Calculated properties

| crystal | system | functional | Wiberg bond order from Sr to the ligand's O | lowest Wiberg bond order from Sr to water | highest Wiberg bond order from Sr to water |
|---|---|---|---|---|---|
| uncharged aqueous species [Sr(NO₃)(OH)(H₂O)₆] | distorted dodecahedral, singlet, ligand bound by 1 O; ligand, in any protonation state: nitrate | ωB97M-V/SMD//B3LYP-D4 with no outer waters | 0.07 | 0.05 | 0.06 |